DFT results

Crystal	Symmetry	System	Functional	Result
BT4	Pmmn	point defect Na(i)	the study of a defect (r2SCAN, against HSE06's band edges, with one trapped carrier's self-interaction removed)	ΔE_f of the defect at midgap under optimal growth conditions for its formation -0.63 eV; formation energy of the interstitial with the Fermi level at midgap, referenced to the pure element -2.01 eV
γ-YDS	P2_1/c	point defect Ni(i)	the study of a defect (r2SCAN, against HSE06's band edges)	ΔE_f of the defect at midgap under optimal growth conditions for its formation 2.77 eV; formation energy of the interstitial with the Fermi level at midgap, referenced to the pure element 2.77 eV
Ti9SnO20	C2/m	Mo on Ti's site	the study of a defect (r2SCAN, against HSE06's band edges)	ΔE_f of the defect at midgap under optimal growth conditions for its formation -0.98 eV
ordered Bi2Se0.5S2.5	C2/m	point defect Ag(i)	the study of a defect (r2SCAN+rVV10, against HSE06's band edges)	ΔE_f of the defect at midgap under optimal growth conditions for its formation -0.80 eV; formation energy of the interstitial with the Fermi level at midgap, referenced to the pure element -0.80 eV
Al7BN8	Cm	point defect Cl(i)	the study of a defect (r2SCAN, against HSE06's band edges)	ΔE_f of the defect at midgap under optimal growth conditions for its formation 5.57 eV; formation energy of the interstitial with the Fermi level at midgap, referenced to the pure element 3.93 eV
Zr3N4	Pnma	Sc on Zr's site	the study of a defect (r2SCAN, against HSE06's band edges)	ΔE_f of the defect at midgap under optimal growth conditions for its formation 1.20 eV
Bi4SiSe7	P-3m1	point defect P(i)	the study of a defect (r2SCAN+rVV10, against HSE06's band edges)	ΔE_f of the defect at midgap under optimal growth conditions for its formation -0.12 eV; formation energy of the interstitial with the Fermi level at midgap, referenced to the pure element -0.28 eV
CdCu2GeTe2S2	C2	point defect Ni(i)	the study of a defect (r2SCAN, against HSE06's band edges)	ΔE_f of the defect at midgap under optimal growth conditions for its formation 1.73 eV; formation energy of the interstitial with the Fermi level at midgap, referenced to the pure element 1.19 eV
orthorhombic antiperovskite Sr3SiO	-	point defect Va(Sr)	the study of a defect (r2SCAN+rVV10, against HSE06's band edges)	ΔE_f of the defect at midgap under optimal growth conditions for its formation 1.33 eV
AcH2I	P-3m1	point defect S(I)	the study of a defect (r2SCAN+rVV10, against HSE06's band edges)	ΔE_f of the defect at midgap under optimal growth conditions for its formation 2.67 eV
BeMgSi2P4	I-4	point defect Co(Si)	the study of a defect (r2SCAN, against HSE06's band edges)	ΔE_f of the defect at midgap under optimal growth conditions for its formation 2.14 eV; mid-gap defect formation energy minimised over sites and allowed chemical potentials 2.14 eV
cuprous thiocyanate	P6_3mc	point defect P(S)	the study of a defect (r2SCAN, against HSE06's band edges)	ΔE_f of the defect at midgap under optimal growth conditions for its formation 1.01 eV
wurtz-stannite CdCu2SiSe4	-	point defect O(i)	the study of a defect (r2SCAN, against HSE06's band edges)	ΔE_f of the defect at midgap under optimal growth conditions for its formation 3.26 eV; formation energy of the interstitial with the Fermi level at midgap, referenced to the pure element -1.04 eV
wolframite-type magnesium molybdate	P2/c	point defect Fe(i)	the study of a defect (r2SCAN, against HSE06's band edges)	ΔE_f of the defect at midgap under optimal growth conditions for its formation -0.48 eV; formation energy of the interstitial with the Fermi level at midgap, referenced to the pure element -1.20 eV
diruthenium trisilicide	Pbcn	point defect P(i)	the study of a defect (r2SCAN, against HSE06's band edges)	ΔE_f of the defect at midgap under optimal growth conditions for its formation 2.30 eV; formation energy of the interstitial with the Fermi level at midgap, referenced to the pure element 1.84 eV
zinc blende beryllium monosulfide	-	point defect P(S)	the study of a defect (r2SCAN, against HSE06's band edges, with one trapped carrier's self-interaction removed)	ΔE_f of the defect at midgap under optimal growth conditions for its formation 1.02 eV
CdMgSi2P4	I-4	point defect Al(Si)	the study of a defect (r2SCAN, against HSE06's band edges, with one trapped carrier's self-interaction removed)	ΔE_f of the defect at midgap under optimal growth conditions for its formation 0.57 eV; mid-gap defect formation energy minimised over sites and allowed chemical potentials 0.55 eV
m-zirconium oxide	-	point defect Ga(Zr)	the study of a defect (r2SCAN, against HSE06's band edges, with one trapped carrier's self-interaction removed)	ΔE_f of the defect at midgap under optimal growth conditions for its formation 1.01 eV
hafnium(IV) selenide	P-3m1	point defect Cl(Se)	the study of a defect (r2SCAN+rVV10, against HSE06's band edges)	ΔE_f of the defect at midgap under optimal growth conditions for its formation -0.26 eV
InAlO3 (indium aluminum oxide)	P6_3/mmc	point defect Li(i)	the study of a defect (r2SCAN, against HSE06's band edges)	ΔE_f of the defect at midgap under optimal growth conditions for its formation 1.34 eV; formation energy of the interstitial with the Fermi level at midgap, referenced to the pure element -1.06 eV
silver metagermanate	P2_12_12_1	point defect Cl(i)	the study of a defect (r2SCAN, against HSE06's band edges)	ΔE_f of the defect at midgap under optimal growth conditions for its formation 2.11 eV
ordered Sc0.25Al0.75N	Cm	point defect Hg(Al)	the study of a defect (r2SCAN, against HSE06's band edges)	ΔE_f of the defect at midgap under optimal growth conditions for its formation 3.38 eV
Ca2HfO4	Pbam	Bi on Hf's site	the study of a defect (r2SCAN, against HSE06's band edges, with one trapped carrier's self-interaction removed)	ΔE_f of the defect at midgap under optimal growth conditions for its formation 0.42 eV
tetragonal TlInTe2	I4/mcm	Te vacancy	the study of a defect (r2SCAN+rVV10, against HSE06's band edges)	ΔE_f of the defect at midgap under optimal growth conditions for its formation 1.11 eV
orthorhombic perovskite calcium titanium trioxide	-	point defect Pd(i)	the study of a defect (r2SCAN, against HSE06's band edges)	ΔE_f of the defect at midgap under optimal growth conditions for its formation 2.98 eV; formation energy of the interstitial with the Fermi level at midgap, referenced to the pure element 2.98 eV
alumotantite (aluminum orthotantalate)	-	point defect F(i)	the study of a defect (r2SCAN, against HSE06's band edges)	ΔE_f of the defect at midgap under optimal growth conditions for its formation 4.13 eV; formation energy of the interstitial with the Fermi level at midgap, referenced to the pure element 1.23 eV
InCdPS	R3m	vanadium on the In site	the study of a defect (r2SCAN+rVV10, against HSE06's band edges)	ΔE_f of the defect at midgap under optimal growth conditions for its formation 1.35 eV
ZnBeSi2As4	I-4	point defect Ni(Si)	the study of a defect (r2SCAN, against HSE06's band edges)	ΔE_f of the defect at midgap under optimal growth conditions for its formation 1.56 eV; mid-gap defect formation energy minimised over sites and allowed chemical potentials 1.56 eV
Ba7SrTi8O24 (barium strontium titanium oxide)	I4mm	point defect In(Ti)	the study of a defect (r2SCAN, against HSE06's band edges, with one trapped carrier's self-interaction removed)	ΔE_f of the defect at midgap under optimal growth conditions for its formation -0.15 eV
InAl3As4	P-43m	Mg on Al's site	the study of a defect (r2SCAN, against HSE06's band edges)	ΔE_f of the defect at midgap under optimal growth conditions for its formation 0.16 eV
Zn4SeS3	R3m	interstitial Cu	the study of a defect (r2SCAN, against HSE06's band edges)	ΔE_f of the defect at midgap under optimal growth conditions for its formation 1.55 eV; formation energy of the interstitial with the Fermi level at midgap, referenced to the pure element 1.55 eV
InAl2P3 (indium aluminum phosphide)	Cc	point defect O(i)	the study of a defect (r2SCAN, against HSE06's band edges)	ΔE_f of the defect at midgap under optimal growth conditions for its formation 2.32 eV; formation energy of the interstitial with the Fermi level at midgap, referenced to the pure element -2.20 eV